Simulation summary

Within DFT-r2SCAN, Zn2Au4Ca in #139 is found to have a mean net atomic charge of Ca from Bader analysis of 1.46 e, a mean net atomic charge of Au from Bader analysis of -0.62 e and a mean net atomic charge of Zn from Bader analysis of 0.52 e. Within DFT-r2SCAN, TiAcCsO4 in #11 is found to have a mean net atomic charge of Cs from Bader analysis of 0.87 e, a mean net atomic charge of Ac from Bader analysis of 2.28 e, a mean net atomic charge of Ti from Bader analysis of 2.14 e and a mean net atomic charge of O from Bader analysis of -1.32 e. Within r²SCAN+rVV10, Sc2In3UTe6 in C2/m is found to have a mean net atomic charge of Sc from Bader analysis of 1.66 e, a mean net atomic charge of In from Bader analysis of 0.56 e, a mean net atomic charge of U from Bader analysis of 1.67 e and a mean net atomic charge of Te from Bader analysis of -1.11 e. Ti2Mo in C2/m was studied in DFT-r2SCAN, where its mean net atomic charge of Ti from Bader analysis equals 0.82 e and its mean net atomic charge of Mo from Bader analysis equals -1.64 e. Within DFT-r2SCAN, ScCo2Ge4 in Pnma is found to have a mean net atomic charge of Sc from Bader analysis of 1.54 e, a mean net atomic charge of Co from Bader analysis of -0.46 e and a mean net atomic charge of Ge from Bader analysis of -0.15 e. Within DFT-r2SCAN, PaKGeO5 in #15 is found to have a mean net atomic charge of K from Bader analysis of 0.86 e, a mean net atomic charge of Pa from Bader analysis of 3.04 e, a mean net atomic charge of Ge from Bader analysis of 2.47 e and a mean net atomic charge of O from Bader analysis of -1.27 e. Within DFT-r2SCAN, Rh9RuV2 in #123 is found to have a mean net atomic charge of V from Bader analysis of 1.29 e, a mean net atomic charge of Ru from Bader analysis of 0.23 e and a mean net atomic charge of Rh from Bader analysis of -0.31 e. ZnCsI3 in #36 was studied in r²SCAN+rVV10, where its mean net atomic charge of Cs from Bader analysis equals 0.84 e, its mean net atomic charge of Zn from Bader analysis equals 0.80 e and its mean net atomic charge of I from Bader analysis equals -0.55 e. ScPd6Al5 in Cmmm was studied in DFT-r2SCAN, where its mean net atomic charge of Sc from Bader analysis equals 1.63 e, its mean net atomic charge of Pd from Bader analysis equals -1.67 e and its mean net atomic charge of Al from Bader analysis equals 1.67 e. Sr9In3O2 in P-3m1 was studied in DFT-r2SCAN, where its mean net atomic charge of Sr from Bader analysis equals 1.23 e, its mean net atomic charge of In from Bader analysis equals -2.48 e and its mean net atomic charge of O from Bader analysis equals -1.56 e. Within DFT-r2SCAN, In4Ag3MgBa2 in #115 is found to have a mean net atomic charge of Ba from Bader analysis of 1.26 e, a mean net atomic charge of Mg from Bader analysis of 1.32 e, a mean net atomic charge of Ag from Bader analysis of -0.72 e and a mean net atomic charge of In from Bader analysis of -0.42 e. Within DFT-r2SCAN, GdNi2Ga3 in P6/mmm is found to have a mean net atomic charge of Gd from Bader analysis of 1.53 e, a mean net atomic charge of Ni from Bader analysis of -0.51 e and a mean net atomic charge of Ga from Bader analysis of -0.17 e. Within DFT-r2SCAN, MgTeO4 in P2/c is found to have a mean net atomic charge of Mg from Bader analysis of 1.78 e, a mean net atomic charge of Te from Bader analysis of 3.43 e and a mean net atomic charge of O from Bader analysis of -1.30 e. Pt2MgYGe2 in #164 was studied in DFT-r2SCAN, where its mean net atomic charge of Y from Bader analysis equals 1.83 e, its mean net atomic charge of Mg from Bader analysis equals 1.65 e, its mean net atomic charge of Pt from Bader analysis equals -1.60 e and its mean net atomic charge of Ge from Bader analysis equals -0.14 e. LiGeVO5 in #11 was studied in DFT-r2SCAN, where its mean net atomic charge of Li from Bader analysis equals 0.91 e, its mean net atomic charge of Ge from Bader analysis equals 2.50 e, its mean net atomic charge of V from Bader analysis equals 2.34 e and its mean net atomic charge of O from Bader analysis equals -1.15 e. Ni14VTa in #123 was studied in DFT-r2SCAN, where its mean net atomic charge of Ta from Bader analysis equals 1.34 e, its mean net atomic charge of V from Bader analysis equals 1.18 e and its mean net atomic charge of Ni from Bader analysis equals -0.18 e.